Calculated properties

1. GaP (gallium phosphide) [P42/mnm]: PET-MAD-S 1.6 (machine-learned potential) elastic constant C11 75.21 GPa, elastic constant C12 91.93 GPa, elastic constant C13 46.23 GPa, elastic constant C33 162.2 GPa, elastic constant C44 38.42 GPa
2. KP (potassium monophosphide) [P212121], (100) facet, 12.0 Å slab: HISS ionization potential 2.6 eV
3. GdYSc2O6 [Pmn21]: HSE06 magnetic moment 0.7 μB/atom
4. Ni2As [Fm-3m]: r2SCAN+rVV10 density of states within about 0.4 eV of the Fermi level 0.786 states/eV per atom
5. LaNiAs2(100) slab [P4/nmm], 4.0 Å slab: HSE06 (remark: doubtful) work function 4.3 eV
6. L21 GdCu2In(110) slab, 4.6 Å slab: r2SCAN work function 3.2 eV
7. AgCuAl2S4 [I-42m]: HSE06 (remark: doubtful: it includes the strain energy of another functional's geometry) formation energy -0.9 eV/atom
8. Ca4FeO5(100) slab [I4/m], 11.0 Å slab: PBEsol calculated band gap 0.0 eV
9. Pd5Cu5B2 [F-43m], neutral palladium vacancy defect (VPd) (14-fold site), calculated in a cell of 24 atoms: PBEsol density of states within about 0.4 eV of the Fermi level 0.332 states/eV per atom
10. Mn2Pt3Ni5 [P4/mmm]: WC (remark: doubtful: it includes the strain energy of another functional's geometry) formation energy 0.0 eV/atom
11. Co2FeAl [Fm-3m], Pb substituting for Co, 1 in 16: HSE06 (remark: doubtful) net spin moment of the cell 45 μB
12. Sr2Pt2In(100) slab [C2/c], 5.0 Å slab: r2SCAN+D3(BJ)-ATM (remark: doubtful) density of states within about 0.2 eV of the Fermi level 0.565 states/eV per atom
13. YRuRh2C [P4/mmm]: MS-PBEl (remark: doubtful: the average over energy may be far from the value at the Fermi level itself, and can even change the other way) density of states within about 0.4 eV of the Fermi level 0.527 states/eV per atom
14. Sc5GeSe5(100) slab [C2/m], 11.4 Å slab: HSE06 work function 3.6 eV
15. rhombohedral Ba2BiTaO6, antimony at the bismuth position (SbBi), 1 in every 4 substituted: MACE-MPA-0 (machine-learned potential) substitution energy 0.1 eV
16. Ca2B2SiO7(100) slab [P-421m], 10.6 Å slab: HSE06 calculated band gap 6.1 eV
17. K5AuBi2 [No. 166], Rb atom occupying a K lattice site (next to 6 Bi and 8 K), 1/20 substitution: r2SCANh calculated widest gap near the Fermi level 1.143 eV, calculated gap between filled and empty levels 1.143 eV
18. TaV4Mo5 [P4/mmm]: PET-MAD-S 1.6 (machine-learned potential) (remark: without LO-TO splitting) highest zone-center phonon 266 cm-1
19. Zr2NbCN2 [I4/mmm]: r2SCAN+rVV10 volume 12 Å³/atom
20. TaNiGe [P-62m]: vdW-DF3-opt2 density of states within about 0.4 eV of the Fermi level 0.691 states/eV per atom
21. PbO2 (lead dioxide) [Pnma], iridium at the lead position (IrPb), 1 in every 8 substituted: PBEsol substitution energy 0.1 eV
22. Fr5HF4(001) slab [I4/m], 12.3 Å slab: HSE06 surface energy 0.1 J/m2
23. Pd2AuSn [P4/mmm]: HSE06 density of states within about 0.4 eV of the Fermi level 0.355 states/eV per atom
24. NiB (nickel monoboride) [Cmcm], gallium at the nickel position (GaNi), 1 in every 12 substituted: MACE-MPA-0 (machine-learned potential) substitution energy 2.1 eV